crystal; system; method; activation barrier with respect to the separately adsorbed reactants [eV]
reaction Ru(C6H6)(chd)* + O* → Ru(cyclo[CH2CHCHCHCHCH])(C6H6)* + OH* on Ru(0001) precovered with 5.0 O per nm²; 1.59 nm² cell, chd: 1,3-cyclohexadiene; RPBE//rev-vdW-DF2; 0.92